HSE06 predicts that Cl₆CsCu₂Rh [R3̄] (at 6 GPa) has an a-axis lattice constant of 6.002 Å, a c-axis lattice parameter of 21.91 Å, a crystal density of 4.196 g/cc, a mean nearest-neighbour distance of 2.422 Å and a ⟨d⟩ from the Cu site to its 6 NNs of 2.495 Å. r2SCAN predicts that Cs₂H₉Mg₃Rb [R3̄m] (remark: without LO-TO splitting) has a highest optical phonon frequency at Γ of 1256 cm^-1. HSE06 predicts that carbon dioxide [C2] (-3% biaxial strain in the (001) plane) has a computed direct band gap of 10.29 eV. PBEsol gives Br₂Cl₄Cs₂Mn [I4/mmm] a G_VRH of 6.42 GPa, a VRH Young's modulus of 16.24 GPa, an elastic constant C11 of 22.83 GPa, an elastic constant C12 of 5.80 GPa, an elastic constant C13 of 7.86 GPa and an elastic constant C33 of 15.41 GPa.